Q: What does PBEsol give for Ir2PtCuAl2 (C2)?
A: The N(E) within ~0.2 eV of EF is 0.466 states/eV per atom, the Hill-averaged shear modulus GH is 107.4 GPa, the Young's modulus (Voigt–Reuss–Hill average) is 279.6 GPa, the polarization-averaged intraband plasma energy is 5.586 eV, the (ρλ)_avg over directions is 9.931 10⁻¹⁶ Ω m² and the Poisson's ratio (Hill) is 0.302.